When the transition state for the gas-phase protolysis reaction HfCl4 + CH3OH → Hf(CH3O)Cl3 + HCl (singlet path) is calculated with ωB97X-D3(BJ), the length of the developing hydrogen–chlorine bond is 1.40 Å and the Mayer bond order (MBO) of the H–Cl bond being formed is 0.72.

We ran ωB97X-D3(BJ) on the reactant complex of the gas-phase reaction SiCl3(CH2CH2CH3) + HOSiH2OSiH2OH → SiCl2(CH2CH2CH3)(OSiH2OSiH2OH) + HCl (singlet; second reactant: a molecular model of a pair of neighbouring silanols; surface modeled: silica) and found that its separation of the hydrogen and chlorine atoms between which the reaction forms a bond is 2.62 Å and its MBO of the H–Cl bond that forms in the reaction is 0.04.

We ran ωB97X-D3(BJ) on the saddle point on the gas-phase reaction path from SiCl(CH3)3 + Si(OH)2(OSiH3)2 to Si(CH3)3(OSi(OH)(OSiH3)2) + HCl (singlet path; second reactant: a molecular model of a geminal silanol; surface modeled: silica) and found that its length of the developing hydrogen–chlorine bond is 2.19 Å and its Mayer bond order (MBO) of the H–Cl bond being formed is 0.09.

When the reactant complex of the gas-phase reaction HfCp2Cl2 + Si(OH)2(OSiH3)2 → Hf(OSi(OH)(OSiH3)2)Cp2Cl + HCl (singlet; second reactant: a molecular model of a geminal silanol; surface modeled: silica) is calculated with ωB97X-D3(BJ), the separation of the hydrogen and chlorine atoms between which the reaction forms a bond is 2.23 Å and the MBO of the H–Cl bond that forms in the reaction is 0.10.

When the gas-phase reaction HCl + Si(NH2)4 → NH3 + SiCl(NH2)3 (second reactant: a molecular model of an amino group; surface modeled: silicon nitride) is calculated with ωB97X-D3(BJ), the r(H–Cl) of the reacting bond in the first reactant is 1.28 Å, the Mayer bond order of the first reactant's reacting hydrogen–chlorine bond is 0.99, the internuclear distance of the reacting Si–N bond in the second reactant is 1.72 Å, the Mayer bond order (MBO) of the reactive Si–N bond in the second reactant is 1.18 and the q(Si) (Hirshfeld, second reactant) is 0.46 e.

When the transition state for the gas-phase protolysis reaction WCl6 + N2H4 → W(NH2NH)Cl5 + HCl (singlet path) is calculated with ωB97X-D3(BJ), the length of the developing hydrogen–chlorine bond is 1.62 Å and the Mayer bond order (MBO) of the H–Cl bond being formed is 0.48.

When the transition state of the gas-phase reaction MoCl5 + Si(OH)(CH3)(OSiH3)2 → Mo(OSi(CH3)(OSiH3)2)Cl4 + HCl (doublet path; second reactant: a molecular model of a silanol beside a methyl; surface modeled: a low-k organosilicate) is calculated with ωB97X-D3(BJ), the length of the developing hydrogen–chlorine bond is 1.49 Å and the Mayer bond order (MBO) of the H–Cl bond being formed is 0.59.

We ran ωB97X-D3(BJ) on the product complex of the gas-phase reaction SiCl3(CH2CH2CH3) + Si(OH)(NH2)3 → Si(NH2)3(OSiCl2(CH2CH2CH3)) + HCl (singlet; second reactant: a molecular model of a silanol on nitride; surface modeled: silicon nitride) and found that its separation of the hydrogen and chlorine atoms between which the reaction forms a bond is 1.37 Å and its MBO of the H–Cl bond that forms in the reaction is 0.81.

We ran ωB97X-D3(BJ) on an intermediate of the gas-phase reaction SiCl(CH3)3 + Si(NH2)4 → Si(CH3)3(NHSi(NH2)3) + HCl (singlet, whose only reacting bonds are the old H-N and the new Si-N; second reactant: a molecular model of an amino group; surface modeled: silicon nitride) and found that its separation of the hydrogen and chlorine atoms between which the reaction forms a bond is 1.83 Å and its MBO of the H–Cl bond that forms in the reaction is 0.39.

We ran ωB97X-D3(BJ) on the first-order saddle point along the gas-phase silylation pathway from GeCl4 + SiH4 to GeCl3SiH3 + HCl (singlet path) and found that its length of the developing hydrogen–chlorine bond is 1.71 Å and its Mayer bond order (MBO) of the H–Cl bond being formed is 0.30.

We ran ωB97X-D3(BJ) on the transition state for the gas-phase protolysis reaction TiCl4 + H2O2 → Ti(OOH)Cl3 + HCl (singlet path) and found that its length of the developing hydrogen–chlorine bond is 1.47 Å and its Mayer bond order (MBO) of the H–Cl bond being formed is 0.60.

We ran ωB97X-D3(BJ) on the reactant-side complex (gas-phase protolysis, MoCl5 + N2H4 → Mo(NH2NH)Cl4 + HCl) (doublet) and found that its separation of the hydrogen and chlorine atoms between which the reaction forms a bond is 2.54 Å and its MBO of the H–Cl bond that forms in the reaction is 0.03.

We ran ωB97X-D3(BJ) on the pre-reactive complex in the gas-phase reaction of TiCl4 with (CH3)3CNH2 forming Ti((CH3)3CNH)Cl3 and HCl (singlet) and found that its separation of the hydrogen and chlorine atoms between which the reaction forms a bond is 2.60 Å and its MBO of the H–Cl bond that forms in the reaction is 0.02.

When the transition state of the gas-phase silylation Al(CH3)2Cl + SiH2Cl2 → Al(SiHCl2)(CH3)2 + HCl (singlet path) is calculated with ωB97X-D3(BJ), the length of the developing hydrogen–chlorine bond is 1.42 Å and the Mayer bond order (MBO) of the H–Cl bond being formed is 0.62.

When the transition state for the gas-phase protolysis reaction SiCl4 + H2O2 → SiCl3OOH + HCl (singlet path) is calculated with ωB97X-D3(BJ), the length of the developing hydrogen–chlorine bond is 1.62 Å and the Mayer bond order (MBO) of the H–Cl bond being formed is 0.44.